Computed values

r²SCAN gives ScZrGa4 in Immm a mean Bader charge on scandium atoms of 1.43 e, a mean Bader charge on zirconium atoms of 1.29 e and a mean Bader charge on gallium atoms of -0.68 e.

r²SCAN gives Ca3Y5Se8 in R-3m a mean Bader charge on calcium atoms of 1.42 e, a mean Bader charge on yttrium atoms of 1.73 e and a mean Bader charge on selenium atoms of -1.62 e.

r2SCAN+rVV10 gives C17H13NO in P-1 a mean Bader charge on carbon atoms of 0.10 e, a mean Bader charge on hydrogen atoms of 0.06 e, a mean Bader charge on oxygen atoms of -1.19 e and a mean Bader charge on nitrogen atoms of -1.28 e.

r²SCAN predicts that Y6Cu11O24 in P-1 has a mean Bader charge on yttrium atoms of 2.27 e, a mean Bader charge on copper atoms of 1.23 e and a mean Bader charge on oxygen atoms of -1.13 e.

r2SCAN+U predicts that Ba3Mn2PtO9 in R-3m has a mean Bader charge on barium atoms of 1.63 e, a mean Bader charge on manganese atoms of 1.96 e, a mean Bader charge on platinum atoms of 1.45 e and a mean Bader charge on oxygen atoms of -1.14 e.

r²SCAN gives Mg4IrPdSi2 in P-6m2 a mean Bader charge on magnesium atoms of 1.56 e, a mean Bader charge on iridium atoms of -3.43 e, a mean Bader charge on palladium atoms of -2.38 e and a mean Bader charge on silicon atoms of -0.20 e.

r²SCAN predicts that LaCoCuGa2 in P4/nmm has a mean Bader charge on lanthanum atoms of 1.51 e, a mean Bader charge on cobalt atoms of -0.54 e, a mean Bader charge on copper atoms of -0.44 e and a mean Bader charge on gallium atoms of -0.26 e.

r2SCAN+rVV10 gives C22H12Br4FeO2S16 in P1 a mean Bader charge on iron atoms of 1.34 e, a mean Bader charge on hydrogen atoms of 0.11 e, a mean Bader charge on carbon atoms of -0.13 e, a mean Bader charge on oxygen atoms of -1.18 e, a mean Bader charge on sulfur atoms of 0.30 e and a mean Bader charge on bromine atoms of -0.55 e.

r²SCAN gives Mg14FeSn in P-6m2 a mean Bader charge on magnesium atoms of 0.60 e, a mean Bader charge on iron atoms of -3.90 e and a mean Bader charge on tin atoms of -3.08 e.

r²SCAN gives Ni3Ge2 in R-3m a mean Bader charge on nickel atoms of -0.12 e and a mean Bader charge on germanium atoms of 0.19 e.

r2SCAN+rVV10 gives Fr2ZnBr4 in P21/m a mean Bader charge on francium atoms of 0.86 e, a mean Bader charge on zinc atoms of 1.00 e and a mean Bader charge on bromine atoms of -0.68 e.

r²SCAN predicts that SrLa2PtO6 in P21/c has a mean Bader charge on strontium atoms of 1.56 e, a mean Bader charge on lanthanum atoms of 2.13 e, a mean Bader charge on platinum atoms of 1.57 e and a mean Bader charge on oxygen atoms of -1.23 e.